First-principles data

Crystal & System & Method & Remark & Energy of the conduction valley at 0.25 of the way from K to H relative to the band edge (undoped host) [eV] \\
\hline
2H-phase WS$_2$ (P63/mmc) with 12.5% substitution of Nb for W (dopant density 2.3×10²¹ cm⁻³) & ordered uncharged dopants in a bulk layered crystal, r2SCAN+rVV10-optimized lattice of the undoped material, spin-orbit effects ignored & r2SCAN on r2SCAN+rVV10 geometries & not checked against measurements & 0.168 \\